{"compound": "interstitial B at the coincidence interface of tetragonal MoSi2(110) with N-terminated wurtzite AlN(000-1)", "system": "most stable site, one solute atom per 0.71 nm², matched at 4:9 surface cells, rotated by 0.1°, AlN strained by -2.8% and -3.1%", "method": "r2SCAN meta-GGA", "remark": "an idealized interface, with no sites tried inside the AlN", "distance from the B solute to the nearest Si atom [Å]": 2.06, "distance from the B solute to the nearest Mo atom [Å]": 2.61, "QTAIM charge of the B solute [e]": -1.95, "V_Vor(B solute) [Å^3]": 12.3}